Simulation summary

[DFT (r2SCAN)] Cs2TcF6 (space group P-3m1), (01-11) surface, ending in 2 F over F: outward relaxation of surface F atoms relative to the slab center = -0.08 Å
[r2SCAN+rVV10] CaBiCuSe3(10-1) surface (space group #11), terminated by Ca over Se: outward relaxation of surface Ca atoms relative to the slab center = -0.61 Å
[DFT (r2SCAN)] Cs2RbFe(CN)6(001) surface (space group #14), terminated by N (out of CsN) over Cs (out of CsN) and C: outward relaxation of surface N atoms relative to the slab center = 0.01 Å
[DFT (r2SCAN)] BaSn3(0001) surface (space group #194), terminated by BaSn3 over BaSn3: outward relaxation of surface Ba atoms relative to the slab center = -0.15 Å, outward relaxation of surface Sn atoms relative to the slab center = 0.08 Å